DFT results

Mg2SeS in I-42d, at 300 K; r²SCAN; median free path (heat carriers): 100 nm; median speed (heat carriers): 2.8 km/s; median lifetime (heat carriers): 36 ps